First-principles data

TiAl2BaO6 [R32] / PBE / electron effective mass m*: 1.05 m0